DFT results

Formula & Symmetry & Theory & Electronic density of states near the Fermi level (within about 0.2 eV) [states/eV per atom] & Mean Fermi velocity ⟨v$_{F}$⟩ [10⁵ m/s] \\
\hline
InBSb$_{2}$ & P3m1, trigonal & PBEsol & 0.248 & 5.119 \\